Calculated properties

We ran AM05 on Rb2RuCl4Br2 in I4/mmm and found that its calculated band gap is 0.0 eV.

We ran DFT (PBEsol) on the (10-11) face of manganese germanide (Mn3Ge) in P6_3/mmc (thickness t = 6.0 Å) (remark: doubtful) and found that its calculated band gap is 0.0 eV. In the lab, bulk Mn3Ge (phase not stated) shows a band gap of 0 eV (a metal, no gap).

We ran DFT (PBEsol) on the (001) surface of VMo2 in I4/mmm (18.4 Å film) and found that its surface energy is 3.9 J/m2.

We ran r2SCAN+rVV10 on the (001) inverse trirutile Cr2TeO6 surface (thickness t = 4.6 Å) and found that its calculated band gap is 0.8 eV.

When the (11-20) face of NiPtBi2 intermetallic in P-3m1 (thickness t = 8.5 Å) is calculated with DFT (PBEsol), the surface energy is 0.9 J/m2.

We ran HISS on the (11-20) face of calcium tin telluride (CaSn2Te3) in P-3m1 (thickness t = 4.5 Å) and found that its ionization energy is 5.5 eV.

We ran optB88-vdW on the (100) surface of Rh3Cu in I4/mmm (3.7 Å film) and found that its work function is 5.4 eV.

We ran DFT (PBEsol) on the (110) face of tantalum oxide (TaO2) in I4_1/a (thickness t = 3.4 Å) and found that its density of states within about 0.2 eV of the Fermi level is 0.478 states/eV per atom.

When a neutral N interstitial in magnesium hafnium nitride (MgHf4N5) in I4/m (30-atom supercell, elemental reference states) is calculated with SG4 (remark: doubtful: it includes the strain energy of another functional's geometry), the formation energy is 3.3 eV.

We ran DFT (r2SCAN) on A15 V3Pt in Pm-3n and found that its density of states within about 0.4 eV of the Fermi level is 1.156 states/eV per atom.

When K substituting for Ca in CaSnO3 in R-3 (1 in 6) is calculated with DFT (r2SCAN), the lattice constant a is 5.518 Å, the lattice constant c is 15.60 Å, the mean distance from the doped site to its 6 nearest neighbours is 2.633 Å and the change in volume per atom is 2.562 %.

We ran hybrid DFT (HSE06) on La5AgIn4 intermetallic in P4/mmm and found that its density of states within about 0.2 eV of the Fermi level is 0.575 states/eV per atom.

When a neutral C interstitial in ZrOsAs in P31m (27-atom cell) is calculated with DFT (r2SCAN), the largest shift of a host atom is 0.349 Å.

We ran hybrid DFT (HSE06) on the (0001) face of iron cobalt germanide (Fe2Co2Ge) in R-3m (thickness t = 4.1 Å) (remark: doubtful: it includes the strain energy of another functional's geometry) and found that its surface energy is 2.4 J/m2.

When W8Mo in I4/mmm is calculated with rev-vdW-DF2, the density of states within about 0.2 eV of the Fermi level is 0.479 states/eV per atom.

When Ga at the Ni position in FeCo2Ni intermetallic in R3m (11.1% Ga-doped) is calculated with optB88-vdW, the density of states within about 0.4 eV of the Fermi level is 1.165 states/eV per atom, the spin polarisation near the Fermi level is -39.52 %, the net spin moment of the cell is 53.36 μB and the largest spin moment on one atom is 2.273 μB.